DFT results

HfTiO4 (P21) was studied in r²SCAN, at 0 K, by one route, where its spontaneous polarisation equals 56.7 μC/cm².
Within r²SCAN, at 0 K, by one route, Bi4 Mo1 O12 Te1 (P21) is found to have a spontaneous polarisation of 40.7 μC/cm².
MgMn2F6 (R3) was studied in r²SCAN+U, at 0 K, by one route, where its spontaneous polarisation equals 37.4 μC/cm².
KBiTi2O6 (P4mm) was studied in r²SCAN, at 0 K, by one route, where its spontaneous polarisation equals 109.8 μC/cm².